Calculated properties

compound  symmetry  system  method  remark  result
aq. reaction producing PH₃ + GaCl₃(H₂O) from HCl + GaCl₂(PH₂)(H₂O)  -  undissociated species, c = 1 mol/L, pure H2O as implicit solvent only  LC-ωPBE-D3(BJ)/SMD//B3LYP-D4  checked against only a few measurements  reaction free energy at 25 °C -67.6 kJ mol⁻¹
wurtzite-structure GaN containing 8.33 at.% zinc and 8.33 at.% zirconium relative to total cations  -  (0001) film, biaxial strain ε = 0%, one quasi-random cation arrangement in a Ga₄₀Zn₄Zr₄N₄₈ cell  r²SCAN  not checked against measurements  longitudinal acoustic velocity along c (open circuit) 7.54 km/s
rock salt magnesium oxide  -  Ag_Mg, charge -1, defect conc. 1E20 cm-3, w/o free-carrier scattering  HSE06 (partly with r²SCAN force constants) + T-matrix and Boltzmann transport  the same calculation in r2SCAN missed its lab check on dopants that give free carriers; the defect's scattering is probably a little low  lattice thermal conductivity κL at 300 K including only the force-constant perturbation of the defect 43.7 W/(m K)
TiN(001)/a-ZrO₂/TiN(001) stack  -  O atom (bonded to 2 Zr at 1.99 to 2.16 Å and 1 Ti at 2.03 Å; 2.0 Å into the amorphous ZrO2 from the electrode's outer plane) in a stack  LAK ΔSCF on r²SCAN geometries  atoms' shifts narrowly missed their lab check; one small model of the interface; the stack has a lower, rebuilt form; the shift's zero is unsure by a few tenths of an eV  ΔEB(O 1s) relative to the a-ZrO₂ average taken 3–5.5 Å from the metal electrode -0.36 eV
purple plague  Fm-3m  C_Au  r²SCAN  not checked against measurements  formation energy above that of the most favorable C site, at the Au-rich extreme where the formation energy of a native defect falls to zero 0.66 eV; formation energy above that of the most favorable C site, at the Al-rich extreme where the formation energy of a native defect falls to zero 0.00 eV; relative formation energy of C (most stable site = 0) at chemical potentials midway between the two limits 0.00 eV
amorphous In-Ga-Zn oxide (In:Ga:Zn = 2:2:1)  -  O atom (bonded to 2 In and 1 Ga; 2.71 Å from the defect) at interstitial H (charge -1; as H on metal; nearest metals In at 1.8 Å, In at 2.0 Å, Ga at 2.8 Å, In at 3.1 Å and Zn at 3.2 Å)  r²SCAN  such values missed their lab check; a learned potential made the glass; usually not the lowest form at this charge; the sign means little, as η is near 1  ¹⁷O C_Q -3.65 MHz; EFG asymmetry parameter η 0.94
Ge–Sn bond cleavage in GeH₃-SnH₃ (a cluster model of GeSn) by OH⁻ in aqueous solution  -  adduct-free direct pathway, 1 M etchant, 3 added explicit waters  DLPNO-CCSD(T)/CBS//B3LYP-D4 plus ωB97M-V/SMD solvation  this method missed its lab check  complexation free energy at 25 °C (reactant complex minus separated reactants) 31.6 kJ mol⁻¹; Gibbs free energy of the first transition state (Ge-O bond formation and Ge-Sn bond cleavage) relative to the separated reactants at 25 °C 82.8 kJ mol⁻¹; relative Gibbs energy ΔG of the intermediate (bond cleaved, incoming group bound to the central atom, 25 °C, separated reactants as zero) 58.7 kJ mol⁻¹; Gibbs energy ΔG of transition state 2 (transfer of hydrogen) relative to the infinitely separated reactants at 25 °C 108.2 kJ mol⁻¹; product-complex free energy at 25 °C, referenced to the free reactants 46.5 kJ mol⁻¹
ZrO₂:Ti (37.5 cat%) in the monoclinic P21/c phase  -  σ = 0, single SQS configuration, Zr₂₀Ti₁₂O₆₄  LDA  -  direction-averaged clamped-strain static permittivity 24.5; smallest principal value of εr^S (static) 18.3; intermediate principal component of the static permittivity tensor (clamped) 25.4; maximum principal value of the clamped static dielectric tensor (constant strain) 29.7
amorphous Si₃N₄ film surface with NH₂ and NH site densities of 4.3 and 4.3 nm⁻², respectively  -  reaction N-[C3H7Cl2Si]* + MoO2Cl2 → N-MoOCl2(O[C3H7Cl2Si])* at a full inhibitor layer of trichloro(propyl)silane (bound by Si(nPr)Cl3 + H* → SiC3H7Cl2* + HCl; 2.6 per nm²), less one molecule per cell,, A = 1.16 nm², P = 10 Pa  transition-state theory on rev-vdW-DF2//r²SCAN+rVV10  not checked against measurements; an unconfirmed saddle; its edge-sharing tetrahedra may be unusually reactive; one patch of a glass that a learned potential made; the slab has a lower form; with estimated vibrations  log10 of the forward rate constant from the adsorbed state (s⁻¹) at 400 °C -2.5
ordered Hf₀.₅Zr₀.₅O₂  Pc  W_Hf, spin magnetic moments of 3 and 2 μB in charge states -1 and -2, respectively  HSE06  one charge is never the lowest (negative U)  E(-/2-) - E_VBM 5.06 eV; E_CBM - E(-/2-) 0.56 eV
MeOH adsorbed on bare Pd(111)  -  coverage 0.95 per nm², intact  vdW-DF2  the same calculation in r2SCAN+rVV10 missed its lab check  adsorption energy (negative if bound) -0.44 eV
cleavage of the SnH(OH)–OH bond in gas-phase SnH(OH)₂  -  -  PBE0-D3(BJ)//ωB97X-D3(BJ)  not checked against measurements  bond dissociation energy at 0 K 2.36 eV
gas-phase dissociative electron attachment e⁻ + SnCl4(NMe3) → SnCl4⁻ + NMe3  -  -  r²SCAN-D4//ωB97X-D3(BJ)  not checked against measurements  reaction threshold energy from thermochemistry at 0 K -1.79 eV
interstitial hydrogen near the 4H-SiC(1-100)/SiO₂ interface  -  0.1 Å into the 4H-SiC from interface 1, bonded to 1 O at charge +1, bonded to 1 O at charge -1, Fermi level at the VBM of 4H-SiC, against H2 molecules  HSE06  one site in one model; not checked against measurements  E_f (q = 0) 1.02 eV
low-density amorphous structure of InGaZnO₄ at 4.75 grams per cubic centimetre  -  In atom (bonded to 5 O and 1 H; to 6 O without the defect; 2.12 Å from the defect) at an O vacancy holding two H (charge +2; as one H on metal and a hydroxyl; the missing O was bonded to 2 In, 1 Ga and 1 Zn; nearest metals Ga at 1.9 Å, In at 2.2 Å, In at 2.6 Å, Zn at 2.6 Å and Zn at 3.5 Å)  HSE06 on r²SCAN geometries  such values missed their lab check, which had only other elements; a learned potential made the glass  ¹¹⁵In NMR quadrupolar coupling parameter C_Q 355 MHz
5-ML MoS₂ with AbA/BaB/AcA/CbC/BcB interlayer registry  -  stacking notation starts at the bottom, capitals mark anions  LDA  not checked against measurements; the LDA lacks long-range dispersion  interlayer binding energy per van der Waals gap 12.73 meV Å⁻²
wurtzite AlN doped with 8.33% In on the cation sites  -  biaxially strained (0%) (0001) film, single Al₄₄In₄N₄₈ SQS, coherent polarization reversal through the layered hexagonal phase  r²SCAN+rVV10  this method missed its lab check; real films switch at far lower fields  Ec,int from the path's maximum slope, forward direction 39.3 MV/cm; Ec (intrinsic, max. path slope, backward) 39.1 MV/cm
Ar–Pd pair (neutral atoms, isolated)  -  classical trajectories on the repulsive branch of the lowest potential curve found, at the stated c.m. energy  scalar-relativistic CCSD(T)  not checked against measurements  momentum transfer cross-section σmt at a collision energy of 100 eV 3.88 Å²; momentum transfer cross-section σmt at a collision energy of 300 eV 2.40 Å²; momentum transfer cross-section σmt at a collision energy of 1000 eV 1.31 Å²; momentum transfer cross-section σmt at a collision energy of 3000 eV 0.639 Å²
Ge (Fd-3m) with Te on 1.56% of the Ge sites (6.8×10²⁰ cm⁻³)  -  periodic array of neutral dopants, at the undoped r2SCAN lattice  r²SCAN  not checked against measurements; rough, as the carriers share unlike valleys  calculated bandgap variation arising from impurity-induced lattice strain alone -0.054 eV
rhodium  Fm-3m  freestanding 1.76 nm (111) film, 8 monolayers  PBEsol on rescaled r²SCAN geometries  this method missed its lab check on elements' work functions; the relaxation wasn't fully converged  electron work function 5.29 eV
fluorine-passivated α-Al₂O₃(0001) with 10.2 fluorine atoms per nm²  -  reaction Al* + 3 F* + 2 CH4(g) → Al vacancy + AlF(CH3)2(g) + 2 HF(g) at a top Al atom (originally bonded to 3 F and 3 O), for a reconstructed variant of the surface, lateral cell area 1.37 nm²  RPBE//r²SCAN+rVV10  r2SCAN+rVV10 missed its lab check on which materials etch; the starting site has a lower form; the surface has many rebuilt forms, and lower ones may exist  energy of the overall reaction per atom removed 6.39 eV
molybdenum disilicide  -  ledge along [1-10] on the (110)-oriented surface, C11b structure, unreconstructed, one layer high, from the vicinal (2 2 -1) surface with terraces 15.6 Å wide, lowest-energy edge termination in PBEsol at midway chemical potentials, whose least coordinated atom is Si with 5 neighbours, with 1 more Si atom per period than the crystal and its terraces would have  r²SCAN+rVV10 on rescaled PBEsol geometries  such dipoles came out smaller than the few measured ones  step dipole per period along the edge (positive values lower the work function) -0.187 D
amorphous Ga-Zn oxide (Ga:Zn = 1:5)  -  O atom (bonded to 4 Zn; 3.96 Å from the defect) at interstitial H (charge +1; as a hydroxyl; nearest metals Zn at 2.4 Å, Zn at 2.6 Å, Zn at 2.6 Å, Zn at 2.6 Å and Zn at 2.7 Å)  r²SCAN  such values missed their lab check; a learned potential made the glass  ¹⁷O C_Q 1.56 MHz; EFG asymmetry parameter η 0.18
clean AlN(000-1)-2×2 with Al adatoms  -  reaction SiH4(g) → SiH3* + H* (dissociative adsorption; SiH3 goes to the Al adatom and H to the N rest atom) at an adatom and the nearest rest atom (bare Al and bare N), 1.00 nm² cell  RPBE//r²SCAN+rVV10  not checked against measurements  adsorption energy prior to reaction, negative for binding -0.17 eV; ΔE_rxn from the separated reactants to the product -2.32 eV; reaction energy relative to the separated reactants, product at the best site found -2.27 eV
pristine RuAl(110)  -  surface Ru atom (bonded to H, 6 Al and 4 Ru, and to 2 C of the adsorbate; 0.2 Å above the adsorbate-free surface's top heavy atom) beside intact adsorbed acetylacetone (enol), 1.00 nm⁻² coverage  r²SCAN+rVV10  -  length of the longest ruthenium–carbon bond to the adsorbed species 2.38 Å
Ni  Fm-3m  adsorbed atomic O on the (111) surface, unreconstructed, with the A step (close-packed, with a square microfacet), on the vicinal (557) surface with terraces 12.0 Å wide, one O per 7.3 Å of step, with O at the step, bonded to 2 Ni of the step's edge  GGA-PBEsol  -  atomic magnetic moment of oxygen 0.2 μB
C-type yttrium oxide  -  Hᵢ, charge +1, C1 symmetry, atom: the defect's H, with 1 O and 3 Y as neighbours  r²SCAN  -  H···A distance (A = nearest acceptor faced by O–H, here O) 1.9 Å; R(O···O) to the nearest acceptor faced by the O–H group 2.76 Å; θ(O-H...O) to the closest acceptor in front of the O-H bond 143 °
ilmenite PbZrO₃  -  R-3, stress-free  r²SCAN+rVV10  not checked against measurements; the ilmenite-type cell's phonons weren't tested  average length of the bonds to lead 2.305 Å; effective coordination number (ECoN) of Pb 3; average length of the bonds to zirconium 2.102 Å; effective coordination number (ECoN) of Zr 6
gas-phase dissociative ionization e⁻ + Ta(NtBu)H2 → Ta(NtBu)H⁺ + H + 2 e⁻  -  -  B2GP-PLYP-D3(BJ)//ωB97X-D3(BJ)  not checked against measurements  reaction threshold energy from thermochemistry at 0 K 9.68 eV
gas-phase dissociative ionization e⁻ + Ge(CH2tBu)Cl3 → Ge(CH2tBu)Cl2 + Cl⁺ + 2 e⁻  -  -  PBE0-D3(BJ)//ωB97X-D3(BJ)  not checked against measurements  reaction threshold energy from thermochemistry at 0 K 16.88 eV
rutile germanium dioxide  P4₂/mnm  Zn_Ge, ground-state structure at each charge state q  r²SCAN  the supercell may bias an open shell's anisotropy; not checked against measurements  minimum principal component of the elastic dipole tensor, charge state -1, Fermi level at the valence band maximum (positive for expansion) 4.6 eV; middle eigenvalue of the elastic dipole tensor, charge state -1, EF at the valence band maximum (positive for lattice expansion) 6.7 eV; maximum eigenvalue of the elastic dipole tensor Pij for q = -1 and EF = E_VBM (positive = expansive) 12.6 eV
gas-phase reaction AsMe2(SiH3) → AsMe2 + SiH3  -  -  ωB97M-V//PBE0-D3(BJ)  -  bond dissociation enthalpy at 298 K 263.4 kJ mol⁻¹; reaction Gibbs free energy at 298 K and 1 bar 216 kJ mol⁻¹; reaction Gibbs free energy at 500 K and 1 bar 184 kJ mol⁻¹; reaction Gibbs free energy at 700 K and 1 bar 152 kJ mol⁻¹